Si(100)-2×1 slab with the dangling bond of every dimer atom saturated by one H, reaction Si-H* + AlMeCl2 → Si-AlCl2* + CH4 (ligand exchange on a hydrogen-ended surface), 1.18 nm² supercell by HSE06-D3(BJ)//r²SCAN+rVV10 with a CCSD(T) cluster correction (remark: not checked against measurements) => reactant Ead (negative for exothermic adsorption) -0.71 eV, E_rxn (non-interacting reactants to non-interacting products) -0.68 eV, energy of the adsorbed products relative to the separated reactants, prior to desorption -0.84 eV, energy cost of releasing the product molecule from the surface into the gas phase 0.16 eV
H-covered 3C-SiC(001)-2×1, reaction SiHCl(g) + H* → SiH2Cl* (insertion in a surface bond) at a surface Si atom, 1.52 nm² cell by RPBE//r²SCAN+rVV10 (remark: not checked against measurements) => pre-reaction adsorption energy, negative when bound -0.16 eV, energy of the product relative to the separated reactants -1.50 eV
hydroxylated α-cristobalite SiO2(101) with 4.9 single silanols per nm², reaction O-AlH2(NMe3)* + O3 → O-AlH(NMe3)(OOOH)* (oxidant's insertion; following O-H* + AlH3(NMe3) → O-AlH2(NMe3)* + H2; the grafted Al is bonded to one O of the surface), 1.63 nm² surface cell by RPBE//r²SCAN+rVV10 (remark: not checked against measurements) => pre-reaction adsorption energy, negative when bound 0.01 eV, energy of the product relative to the separated reactants -3.09 eV, energy of reaction from isolated reactants to product, at the best site identified -3.49 eV
hydroxylated hexagonal La2O3(0001) at a coverage of 10.0 OH per nm², reaction O-H* + TaCl5 → O-TaCl4* + HCl (first ligand exchange), 1.20 nm² surface cell by ωB97M-V//r²SCAN+rVV10 (remark: not checked against measurements; other bonds change too) => pre-reaction adsorption energy, negative when bound -4.36 eV
chlorinated m-HfO2(-111), Cl areal density 9.2 × 10¹⁴ cm⁻², ligand transfer Cl* + H(Me2amd) → Me2amd* + HCl (Me2amd = N,N'-dimethylacetamidinate), which hands Me2amd to a top Hf atom (originally bonded to 4 O and 3 Cl), 1.31 nm² surface cell by rev-vdW-DF2//r²SCAN+rVV10 (remark: not checked against measurements; includes the strain of a crowded layer) => binding energy of the reactant on the surface before reaction (negative if bound) -0.43 eV, ΔE_rxn (separated reactants → separated products, lowest-energy surface configuration found) 0.98 eV
(2×1)-reconstructed Si0.5Ge0.5(100) surface with each dimer atom terminated by one fluorine atom, etch step F2(g) → F (on a further Ge and a further Si) + F (on the site's neighbour Si), with the surface's Ge-Si parted (the first reaction of F2 near the Ge-Si back bond of (*Ge)(*Si)(*SiF)GeF), at a site with one Ge that starts bonded to F at 1.75, Si at 2.40, Si at 2.47 and Ge at 2.44 Å, 1.22 nm² cell by rev-vdW-DF2//r²SCAN+rVV10 (remark: not checked against measurements; one random arrangement of the alloy) => initial-state adsorption energy Ead (negative for binding) -0.15 eV, E(product) − E(separated reactants) -6.39 eV
β-Si3N4(10-10) with a mixed termination of 4.5 NH2 nm⁻² and 4.5 NH nm⁻², etch step (*N)3Si(OH) + H2O(g) → (*N)2Si(OH)2 + *NH (H2O breaking the Si-N back bond, with a neighbouring group of the surface as the proton's relay), 1.32 nm² surface cell by HSE06-D3(BJ)//r²SCAN+rVV10 with a ωB97M-V cluster correction (remark: not checked against measurements) => initial-state adsorption energy Ead (negative for binding) -0.59 eV, E(product) − E(separated reactants) -0.17 eV
fluorine-passivated α-Al2O3(0001) with 15.3 fluorine atoms per nm², ligand transfer F* + TiCl4 → Cl* + TiFCl3, which hands Cl to a top Al atom (originally bonded to 3 O and 3 F; already with 2 Cl in place of as many F), 1.37 nm² surface cell by r²SCAN+rVV10 (remark: not checked against measurements) => binding energy of the reactant on the surface before reaction (negative if bound) -0.36 eV
diamond(100)-(2×1) with F on both atoms of every dimer, one each, etch step F(g) → F (on the site's own C), with the surface's C-C parted (the first reaction of F• near the C-C back bond of (*C)2(*CF)CF), 1.01 nm² surface cell by rev-vdW-DF2//r²SCAN+rVV10 (remark: not checked against measurements) => binding energy of the reactant on the surface before reaction (negative if bound) -0.16 eV, E(product) − E(separated reactants) 1.17 eV
otherwise hydrogen-covered germanium (001)-(2×1) surface, reaction Si3H8(g) → Si3H7* + H* (dissociative adsorption) at the two atoms of one dimer (bare Ge and bare Ge), 2.56 nm² surface cell by HSE06-D3(BJ)//r²SCAN+rVV10 with a ωB97M-V cluster correction (remark: not checked against measurements) => pre-reaction adsorption energy, negative when bound -0.77 eV, energy of the product relative to the separated reactants -2.15 eV
LaF3(0001), ligand transfer F* + HCOOH → HCOO* + HF, which hands HCOO to a top La atom (originally bonded to 9 F), 1.33 nm² cell by HSE06-D3(BJ)//r²SCAN+rVV10 (remark: not checked against measurements) => binding energy of the reactant on the surface before reaction (negative if bound) -0.96 eV, energy of the separated products relative to the separated reactants -0.05 eV, ΔE_rxn (separated reactants → adsorbed products, before desorption) -0.89 eV, reaction energy of the product desorption step 0.85 eV
otherwise unpassivated InN(10-10) surface, reaction GeH4(g) + NH2* → NH(GeH3)* + H2(g) (exchange with a surface group; the two bonds swap partners) at a surface In atom, neighbouring N site occupied by H, cell area 1.61 nm² by r²SCAN+rVV10 (remark: not checked against measurements; the surface rearranged as it relaxed) => pre-reaction adsorption energy, negative when bound -0.45 eV, reaction energy with both reactants and products at infinite separation 0.13 eV, ΔE_rxn from the separated reactants to the adsorbed products, prior to desorption -0.02 eV, E_des (product) 0.15 eV